First-principles data

crystal; symmetry; system; method; remark; result
AgGaP2Se6; P-31c; sheet, 1 layer; HSE06+D3; -; "mean distance to the nearest neighbour 2.303 Å; height between the outermost atoms 3.427 Å; lattice constant a 6.377 Å"
Y₂PTe; R3̄m, no. 166; (112̄0) slab, slab thickness = 8.1 Å; r²SCAN; -; "mean distance to the nearest neighbour 2.818 Å; distance between the film's outermost nuclei 6.655 Å; shortest distance between two atoms 2.697 Å"
HfIrIn intermetallic; P6̄2m, no. 189; (101̄0) slab, slab thickness = 22.1 Å; r²SCAN; -; "mean distance to the nearest neighbour 2.718 Å; distance between the film's outermost nuclei 21.13 Å; shortest distance between two atoms 2.558 Å"
LaRuNiGa₂ intermetallic; P4/nmm, no. 129; (100) slab, slab thickness = 6.5 Å; r²SCAN; -; "mean distance to the nearest neighbour 2.490 Å; distance between the film's outermost nuclei 4.702 Å; shortest distance between two atoms 2.343 Å"
Ti5MnIr6; P2/m; (001) surface, 19.8 Å film; PBEsol; not the ground state; "mean distance to the nearest neighbour 2.599 Å; distance between the film's outermost nuclei 17.82 Å; shortest distance between two atoms 2.501 Å"
GePbC; P3̄m1, no. 164; (112̄0) slab, slab thickness = 3.9 Å; r²SCAN; -; "mean distance to the nearest neighbour 1.977 Å; distance between the film's outermost nuclei 2.030 Å; shortest distance between two atoms 1.832 Å"
Heusler MgPd₂Sb; -; (110) slab, slab thickness = 6.8 Å; r²SCAN; -; "mean distance to the nearest neighbour 2.714 Å; distance between the film's outermost nuclei 4.931 Å; shortest distance between two atoms 2.616 Å"
CaRh2GeP; I4mm; (100) surface, 10.1 Å film; r²SCAN; -; "mean distance to the nearest neighbour 2.471 Å; distance between the film's outermost nuclei 8.557 Å; shortest distance between two atoms 2.259 Å"